DFT results

Mo3CP2 in R32; SCAN; enthalpy of formation -0.30 eV atom⁻¹
Mo3NbTa in R3m; HSE06; enthalpy of formation -0.17 eV atom⁻¹
V2NbC in Cmcm; vdW-DF3-opt2; enthalpy of formation -0.42 eV atom⁻¹
CsGeSe3 in P-1; rev-vdW-DF2 (remark: doubtful: it includes the strain energy of another functional's geometry); enthalpy of formation -0.62 eV atom⁻¹
Rh3Sn in P63/mmc; AM05; enthalpy of formation -0.28 eV atom⁻¹
TlAuYLi in F-43m; LDA; enthalpy of formation -0.65 eV atom⁻¹
Li2BaSiO4 in I-42m; r2SCAN; enthalpy of formation -2.82 eV atom⁻¹
Cu3AuPd2 in P4/mmm; optPBE-vdW; enthalpy of formation -0.12 eV atom⁻¹
ZnAuLaP2 in P3m1; AM05; enthalpy of formation -0.69 eV atom⁻¹
Pt3SSe2Te3 in P3m1; rVV10; enthalpy of formation -0.33 eV atom⁻¹
Pt2CdB in P-3m1; HSE06; enthalpy of formation -0.28 eV atom⁻¹
ordered Hg0.2Zn0.8Te in R3m; AM05 (remark: doubtful: it includes the strain energy of another functional's geometry); enthalpy of formation -0.35 eV atom⁻¹
ZnSrO2 in R-3m; r2SCAN; enthalpy of formation -2.20 eV atom⁻¹
Sc2HgSeTe3 in P1; r2SCAN; enthalpy of formation -0.97 eV atom⁻¹
AlNaSe2 in I-42d; r2SCAN; enthalpy of formation -1.23 eV atom⁻¹
YbTl2Cl4 in I4/mmm; HSE06; enthalpy of formation -1.67 eV atom⁻¹
GaAlNP in Pmc21; r2SCAN; enthalpy of formation -0.72 eV atom⁻¹
InKS in Cmcm; PET-MAD-S 1.6 (machine-learned potential); enthalpy of formation -0.97 eV atom⁻¹
Al2C in P63/mmc; PET-OMAD-S (machine-learned potential) (remark: doubtful: it includes the strain energy of another functional's geometry); enthalpy of formation 0.02 eV atom⁻¹
NbTiHf2N4 in P3m1; MACE-MPA-0 (machine-learned potential); enthalpy of formation -1.59 eV atom⁻¹
Ce2NBi in P4/nmm; PBEsol; enthalpy of formation -1.14 eV atom⁻¹
GaNiV in I4mm; r²SCAN+rVV10; enthalpy of formation -0.29 eV atom⁻¹
Sc3Se2S2 in C2/m; r2SCAN; enthalpy of formation -2.12 eV atom⁻¹
Sc3Se2SF3 in R32; r2SCAN; enthalpy of formation -2.85 eV atom⁻¹
LiNbO3-type ZnGeO3; HSE06 (remark: doubtful: it includes the strain energy of another functional's geometry); enthalpy of formation -1.61 eV atom⁻¹
GaInSc2N4 in R3m; PBEsol; enthalpy of formation -1.00 eV atom⁻¹
ZnAg2Au in P4/mmm; HSE06; enthalpy of formation -0.11 eV atom⁻¹
MgCoSb in F-43m; HSE06; enthalpy of formation 0.01 eV atom⁻¹
ordered HfTe1.5Se0.5 in Cm; rVV10; enthalpy of formation -0.88 eV atom⁻¹
Sr2PBr in I41/amd; HSE06; enthalpy of formation -1.72 eV atom⁻¹
Mg3Al2Se6 in R3; rSCAN (remark: doubtful: it includes the strain energy of another functional's geometry); enthalpy of formation -1.25 eV atom⁻¹
ZrBa6Se8 in Fm-3m; PET-OMAD-S (machine-learned potential); enthalpy of formation -1.88 eV atom⁻¹